compound & case & method & shortest distance from the molecule's C to the surface's Mo [Å] & shortest distance from the molecule's N to the surface's Mo [Å] & shortest distance from the molecule's O to the surface's Mo [Å] & maximum O-C bond elongation upon adsorption [%] & total Bader charge of the adsorbed molecule [e] \\
\hline
Mo (110), bare & Si(NCO)4 adsorbed, simulation cell cross-section 1.12 nm² & r²SCAN+rVV10 & 2.13 & 2.18 & 2.17 & 18 & -3.70 \\